Computed values

BaCu2H4 (Cc) | DFT (r2SCAN) | minimum Cu–H interatomic distance 1.66 Å | minimum Ba–H interatomic distance 2.58 Å
V<sub>2</sub>CoRh (P4/mmm) | r2SCAN + SOC | magnetic anisotropy energy density 0.20 MJ/m³ | MCA energy 0.064 meV per magnetic atom